DFT results

When ScNbO$_4$ in #88 is calculated with PBEsol (remark: doubtful: the cell is unstable against strain in DFT), the single-crystal elastic constant C11 is 339.1 GPa, the single-crystal elastic constant C12 is 138.4 GPa, the single-crystal elastic constant C13 is 70.08 GPa, the single-crystal elastic constant C33 is 245.7 GPa and the single-crystal elastic constant C44 is 16.33 GPa.
We ran PET-OMAD-S (machine-learned potential) on Sn$_5$SSe$_2$Te$_2$ in #160 and found that its lowest zone-center optical phonon frequency (negative if imaginary) is 19.75 cm⁻¹.
We ran HISS+SOC on SrZn$_3$O$_4$ in #221 and found that its theoretical band-gap energy is 2.58 eV.
When Y$_2$AgGa in #38 is calculated with SCAN, the near-Fermi-level density of states (DOS, window half-width ≈ 0.2 eV) is 0.747 states/eV per atom and the Fermi-surface average of v$_F$ is 3.268 10⁵ m/s.